| Compound | Symmetry | Case | Functional | Remark | Surface energy σ [J m⁻²] | experiment |
|---|---|---|---|---|---|---|
| rutile iridium oxide | - | (110) slab, 16.0 Å thick | RPBE | doubtful: it includes the strain energy of another functional's geometry | 1.28 | - |
| cubic ReSTe | F-43m | (001) slab, 10.0 Å thick | SevenNet-0 (machine-learned potential) | - | 0.25 | - |
| La2Cu2In | P4/mbm | (101) surface, 7.1 Å film | PBE | - | 0.96 | - |
| TaPO5 | P4/nmm | (100) surface, 6.5 Å film | PBEsol | - | 1.19 | - |
| tetragonal NiAgIn4 | I422 | (100) slab, 10.2 Å thick | PBE | - | 0.48 | - |
| rhombohedral InBP2 | R3m | (11-20) slab, 5.5 Å thick | revPBE+D3(BJ) | doubtful: it includes the strain energy of another functional's geometry | 0.44 | - |
| tetragonal zinc thiogallate (ZnGa2S4) | I-42m | (101) slab, 14.0 Å thick | r2SCAN | - | 0.63 | - |
| FeB-type HfSi | Pnma | (010) surface, 5.6 Å film | PBEsol | - | 2.07 | - |
| monoclinic ordered GeS0.5Te0.5 | Cm | (010) slab, 6.0 Å thick | PET-OMat-S (machine-learned potential) | - | 0.32 | - |
| tetragonal HfSiS | P4/nmm | (100) slab, 8.8 Å thick | PET-OMat-S (machine-learned potential) | - | 1.59 | - |
| cubic manganese (Mn) | Fm-3m | (001) slab, 10.5 Å thick | PBEsol | doubtful | 4.13 | - |
| h-MgO | P63/mmc | (10-10) surface, 9.1 Å film | rigid-ion Morse (force field) | - | 1.08 | MgO (Fm-3m): mean surface energy 1 J/m² (298 K, in vacuum or inert gas) |
| trigonal PbSnSSe | P3m1 | (11-20) slab, 8.2 Å thick | PET-OMAD-S (machine-learned potential) | - | 0.31 | - |
| orthorhombic Nb2CTe | Imm2 | (100) slab, 9.6 Å thick | PBEsol | doubtful: it includes the strain energy of another functional's geometry | 0.91 | - |
| fluorite-type nickel disilicide | - | (111) slab, 9.3 Å thick | r2SCAN | doubtful: it includes the strain energy of another functional's geometry | 1.10 | - |
| orthorhombic TiGeSi | Fdd2 | (010) slab, 6.5 Å thick | PBE | doubtful: it includes the strain energy of another functional's geometry | 1.67 | - |
| WZ indium phosphide | - | (10-10) slab, 7.1 Å thick | PET-OMat-S (machine-learned potential) | - | 0.50 | InP (F-43m): surface energy 0.86 J/m² ((110) face, fracture surface energy) |
| tetragonal InLiO | P4/mmm | (110) slab, 4.1 Å thick | LDA | - | 0.68 | - |
| monoclinic SnGeSiN4 | P21/m | (010) slab, 7.8 Å thick | r²SCAN+D3(BJ) | - | 2.19 | - |
| wurtzite InN | P63mc | (10-10) surface, 9.2 Å film | r²SCAN+D3(BJ)-ATM | - | 1.57 | - |
| rhombohedral ordered Ga0.2Al0.8As0.8Sb0.2 | R3m | (11-20) slab, 4.1 Å thick | PBE | doubtful: it includes the strain energy of another functional's geometry | 0.50 | - |
| chalcopyrite silver indium selenide | - | (110) slab, 6.4 Å thick | r2SCAN | - | 0.35 | - |
| monoclinic ordered Cd0.75Zn0.25Se | Cm | (010) slab, 8.4 Å thick | PET-OMAD-S+D3(BJ) (machine-learned potential) | - | 0.52 | - |
| Ga3PAsSb | P3m1 | (11-20) surface, 6.1 Å film | PBEsol | - | 0.65 | - |
| rhombohedral ordered In0.5Ga0.5P0.5Sb0.5 | R3m | (11-20) slab, 4.3 Å thick | PBEsol | doubtful: it includes the strain energy of another functional's geometry | 0.36 | - |
| tetragonal tungsten disilicide | I4/mmm | (110) slab, 15.9 Å thick | PBE | doubtful: it includes the strain energy of another functional's geometry | 2.33 | - |
| zinc-blende AlAs | F-43m | (110) surface, 12.2 Å film | PBE+D3(BJ) | - | 0.96 | - |
| ZnSO4 | I-4 | (100) surface, 10.0 Å film | PBEsol | doubtful: it includes the strain energy of another functional's geometry | 0.38 | - |
| orthorhombic RhCo2 | Immm | (010) slab, 5.4 Å thick | LDA | doubtful: it includes the strain energy of another functional's geometry | 3.07 | - |
| monoclinic ordered PbS0.4Se0.6 | C2/m | (110) slab, 4.1 Å thick | LDA | doubtful: it includes the strain energy of another functional's geometry | 0.61 | - |
| rhombohedral ordered In0.2Ga0.8As | R3m | (11-20) slab, 8.1 Å thick | LDA | doubtful: it includes the strain energy of another functional's geometry | 0.72 | - |
| orthorhombic lutetium(III) selenide (Lu2Se3) | Immm | (010) slab, 8.3 Å thick | PET-MAD-S 1.6 (machine-learned potential) | - | 0.49 | - |